- amorphous SiO2 surface with an OH density of 4.1 nm⁻², tricarbonyl(cycloheptatriene)molybdenum adsorbed on a full inhibitor layer of trimethoxy(propyl)silane (bound by Si(nPr)(OMe)3 + H* → SiC5H13O2* + CH4O; 2.8 per nm²), cell footprint 1.45 nm²: r2SCAN+rVV10 (remark: one patch of a glass that a learned potential made; the slab has a lower form) minimum H(molecule)–O(inhibitor) distance 2.36 Å, Δz of the precursor's Mo from the undisturbed layer's top heavy atom, positive above it 2.3 Å, Q_Bader(adsorbate) -0.01 e